Within r²SCAN, the Mössbauer hyperfine parameters of 197Au in orthorhombic Zn₅Au₄Sr₂ (space group #69) is found to have an Au quadrupole splitting of -1.42 mm/s, an electric field gradient V_zz at Au of -13.4 ×10²¹ V/m² and an asymmetry parameter η of the Au EFG tensor of 0.09. Within r²SCAN with HSE06 band edges, a Cl-on-O substitution in monoclinic ordered Mg₀.₁₂₅Zn₀.₈₇₅O (space group #8) (at (0.28, 0, 0.67) on Wyckoff site 2a, growth optimized to form this defect) (remark: further charges may be stable) is found to have a ΔE_f(q = 0) with the Fermi energy at the VBM of 0.90 eV. monoclinic NpPaK₂N₄ (space group #10) was studied in r²SCAN, where its energy above the convex hull equals 32 meV atom⁻¹. tetragonal La₃Ge₂ (space group #127) was studied in r²SCAN, where its DOS(E_F) equals 0.54 per eV per atom. The Mössbauer hyperfine parameters of 193Ir in orthorhombic ZnIrMg₂ (space group #59) was studied in r²SCAN, where its Ir quadrupole splitting equals 0.90 mm/s, its electric field gradient V_zz at Ir equals 5.12 ×10²¹ V/m² and its asymmetry parameter η of the Ir EFG tensor equals 0.94. a Hf (0001) contact to single-layer SnSe was studied in r²SCAN+rVV10 (remark: the sheet didn't stay whole), where its monolayer–substrate separation equals 1.971 Å. hexagonal Al₂FeY₆ (space group #189) was studied in r²SCAN + SOC, where its magnetic anisotropy energy density equals -0.11 MJ/m³ and its magnetocrystalline anisotropy energy equals -0.16 meV per magnetic atom. Within HSE, electrons as charge carriers in monoclinic VTaO₅ (space group #14) is found to have a peak relaxation-time-normalized power factor at 300 K of 4.7 ×10¹⁰ W/(m K² s). Within r²SCAN, the Mössbauer hyperfine parameters of 197Au in tetragonal Ga₄AuPd₃Ba₂ (space group #115) is found to have an Au quadrupole splitting of 2.21 mm/s, an electric field gradient V_zz at Au of 20.8 ×10²¹ V/m² and an asymmetry parameter η of the Au EFG tensor of 0.00. Within r²SCAN, La3Ir2 (space group R-3) is found to have an electric field gradient V_zz at Ir of -15.9 ×10²¹ V/m², an asymmetry parameter η of the Ir EFG tensor of 0.55, a modulus of the iridium nuclear quadrupole coupling e²Qq/h of 315 MHz and a highest NQR transition frequency for Ir of 165 MHz. Within GW (G0W0 from r²SCAN), rhombohedral AlCuP₂Se₆ (space group #146) is found to have a theoretical min. direct gap of 2.49 eV, a quasiparticle weight at the valence band maximum of 0.74, a QP renormalization factor Z_CBM of 0.78, a theoretical energy gap including spin-orbit interaction of 2.42 eV and a theoretical E_g^dir (with SOC) of 2.45 eV. CaB₂O₄-I (temperature: 300 K) was studied in r²SCAN, where its 50% thermal conductivity accumulation frequency equals 180 1/cm.